MVS gives a sheet of HgTeSe2 (space group C2/m) (2 layers) a computed band gap of 1.39 eV.
r²SCAN gives the (101) surface plane of TiNb2Ga4 (space group I4/mmm, No. 139) (8.4 Å film) a computed band gap of 0.00 eV.
r²SCAN gives the (010) surface plane of barium metatantalate (space group C2/m, No. 12) (7.8 Å film) a computed band gap of 4.25 eV. As measured, bulk BaTa2O6 (orthorhombic) has a band gap of 4.1 eV.
HSE06 gives the (100) surface plane of Cs2TiBr5I (space group I4mm, No. 107) (11.5 Å film) a computed band gap of 2.43 eV.
vdW-DF-cx predicts that the (001) surface plane of AgS2 (space group Pa-3, No. 205) (12.2 Å film) has a computed band gap of 0.00 eV.
HSE06 predicts that CdHg2Zn2Te5 (space group R3m, No. 160) has a computed band gap of 0.85 eV.
r²SCAN gives InGaTe3 (space group C2, No. 5) a computed band gap of 0.67 eV.
rev-vdW-DF2 predicts that W2S3Se (space group Cm, No. 8) has a computed band gap of 0.95 eV.